Calculations on orthorhombic NbGaSi (Cmcm, no. 63) with DFT-r2SCAN yield a calculated E_gap of 0.00 eV. Calculations on hexagonal Tl3Hf2Zr4N4 (P-6m2, no. 187) with DFT-r2SCAN yield a calculated E_gap of 0.00 eV.